Computed values

DFT (r2SCAN) gives Rh3Ru5 (Pmm2, No. 25) a Ru–Ru nearest-neighbor distance of 2.63 Å, a shortest Ru–Rh bond length of 2.65 Å and a Rh–Rh nearest-neighbor distance of 2.66 Å.

DFT (r2SCAN) predicts that Mg2Zr3Au3 (P63/mcm) has a Mg–Mg nearest-neighbor distance of 2.72 Å and a shortest Zr–Au bond length of 2.85 Å.

DFT (r2SCAN) predicts that AlPd6Ba2B (R-3m, No. 166) has a shortest Pd–B bond length of 2.15 Å, a shortest Pd–Al bond length of 2.60 Å and a shortest Ba–Pd bond length of 3.19 Å.

DFT (r2SCAN) predicts that TaFeOsGa (F-43m) has a shortest Fe–Ga bond length of 2.63 Å and a shortest Ta–Os bond length of 2.63 Å.

DFT (r2SCAN) gives Sr2Cu6Zn3 (R-3c) a shortest Cu–Zn bond length of 2.46 Å and a shortest Sr–Cu bond length of 3.06 Å.

DFT (r2SCAN) gives VY3Li3S8 (R-3m, No. 166) a shortest V–S bond length of 2.45 Å, a shortest Li–S bond length of 2.67 Å and a shortest Y–S bond length of 2.70 Å.

DFT (r2SCAN) gives LaB2C (R-3m) a shortest B–C bond length of 1.49 Å and a shortest La–C bond length of 2.59 Å.

DFT (r2SCAN) predicts that PdCoNb2 (P4/mmm, No. 123) has a shortest Nb–Co bond length of 2.66 Å and a Pd–Pd nearest-neighbor distance of 2.81 Å.

r2SCAN+U gives PdCoBiO6 (P-31c, No. 163) a shortest Co–O bond length of 1.89 Å, a shortest Pd–O bond length of 1.97 Å and a shortest Bi–O bond length of 2.17 Å.

r2SCAN+U predicts that UNdBa2O6 (C2/m, No. 12) has a shortest U–O bond length of 2.16 Å, a shortest Nd–O bond length of 2.36 Å and a shortest Ba–O bond length of 2.67 Å.

DFT (r2SCAN) predicts that Ga9Ir2Sr (P6/mmm, No. 191) has a shortest Ir–Ga bond length of 2.35 Å and a shortest Sr–Ga bond length of 3.47 Å.

DFT (r2SCAN) gives CaCuAl (P-62m) a shortest Cu–Al bond length of 2.63 Å and a shortest Ca–Cu bond length of 2.92 Å.

DFT (r2SCAN) predicts that ZnAg3Y (P21/m, No. 11) has a shortest Ag–Zn bond length of 2.55 Å and a shortest Y–Zn bond length of 3.12 Å.

r2SCAN+rVV10 predicts that C4H12BN (P-1, No. 2) has a shortest H–N bond length of 1.02 Å, a shortest C–H bond length of 1.09 Å and a shortest H–B bond length of 1.22 Å.

DFT (r2SCAN) gives Zn2Rh3Fe (P4/mmm, No. 123) a shortest Fe–Rh bond length of 2.57 Å and a shortest Rh–Zn bond length of 2.58 Å.

DFT (r2SCAN) predicts that RhMg3Y4 (P4/mmm, No. 123) has a shortest Y–Rh bond length of 3.01 Å and a shortest Y–Mg bond length of 3.27 Å.